Simulation summary

Calculations on tetragonal BaSrHf2O6 [P4/mmm, #123] with DFT-r2SCAN yield an energy of formation of -3.74 eV/atom.
Calculations on trigonal Hg3S2Te [P3m1, #156] with DFT (LDA) yield an energy of formation of -0.29 eV/atom.
With DFT-PBE, we obtain for tetragonal Al2AsP [P-4m2, #115] an energy of formation of -0.55 eV/atom.
With DFT-PBE, we obtain for hexagonal WAlN2 [P6_3/mmc, #194] an energy of formation of -0.50 eV/atom.
Calculations on orthorhombic Pb3ZrSn2O9 [Amm2, #38] with DFT-PBE yield an energy of formation of -1.67 eV/atom.
Calculations on orthorhombic LuSbO4 [P2_12_12, #18] with SCAN yield an energy of formation of -2.58 eV/atom.
Calculations on monoclinic RuPtNi2Al8 [C2, #5] with revPBE yield an energy of formation of -0.49 eV/atom.
With DFT-PBEsol, we obtain for cubic ZrCoP [F-43m, #216] an energy of formation of -1.06 eV/atom.
With DFT (LDA), we obtain for tetragonal YSc2GaN4 [I4/mmm, #139] (remark: doubtful: it includes the strain energy of another functional's geometry) an energy of formation of -1.71 eV/atom.
Calculations on SrZrO2Te [P4/mmm] with MACE-MPA-0 (machine-learned potential) yield an energy of formation of -2.24 eV/atom.
Calculations on monoclinic In4Ga2Sb3As3 [Cm, #8] with DFT-PBE yield an energy of formation of -0.16 eV/atom.
With vdW-DF, we obtain for orthorhombic Ga4AsSb3 [Fmm2, #42] (remark: doubtful: it includes the strain energy of another functional's geometry) an energy of formation of -0.17 eV/atom.
Calculations on monoclinic Ga2Al2SbAs3 [Cm, #8] with DFT-PBEsol (remark: doubtful: it includes the strain energy of another functional's geometry) yield an energy of formation of -0.29 eV/atom.
Calculations on CsKCl2 [Cmcm] with DFT (LDA) (remark: doubtful: it includes the strain energy of another functional's geometry) yield an energy of formation of -2.10 eV/atom.
With MACE-MPA-0 (machine-learned potential), we obtain for Fe2Pd [I4/mmm] an energy of formation of 0.01 eV/atom.
Calculations on trigonal IrSe2 [P-3m1, #164] with MS2 (remark: doubtful: it includes the strain energy of another functional's geometry) yield an energy of formation of -0.21 eV/atom.
Calculations on orthorhombic HfTiW2Si4 [Pmm2, #25] with DFT-PBE yield an energy of formation of -0.24 eV/atom.
With DFT (LDA), we obtain for trigonal W2SSe3 [P3m1, #156] (remark: doubtful: it includes the strain energy of another functional's geometry) an energy of formation of -0.70 eV/atom.
Calculations on orthorhombic GaAlBP3 [C222_1, #20] with MACE-MPA-0 (machine-learned potential) yield an energy of formation of -0.31 eV/atom.
Calculations on hexagonal YTiO3 [P6_3/mmc, #194] with SevenNet-l3i5 (machine-learned potential) yield an energy of formation of -3.19 eV/atom.
Calculations on monoclinic Ti2N2O [Cc, #9] with WC (remark: doubtful: it includes the strain energy of another functional's geometry) yield an energy of formation of -1.91 eV/atom.
Calculations on orthorhombic NbTiSi4 [F222, #22] with PET-OMat-S (machine-learned potential) yield an energy of formation of -0.55 eV/atom.
Calculations on Mg2Zn3O5 [Imm2] with DFT (LDA) (remark: doubtful: it includes the strain energy of another functional's geometry) yield an energy of formation of -2.23 eV/atom.
Calculations on a 2D slab of TiMoS4 with SevenNet-l3i5 (machine-learned potential) yield an energy of formation of -1.00 eV/atom.